hexagonal Sc₈IrIn₃ [P6₃mc] by r2SCAN meta-GGA => N(EF) with SOC 0.22 per eV per atom
NiCoSb2S2 [P21] by r2SCAN meta-GGA => N(EF) with SOC 0.18 per eV per atom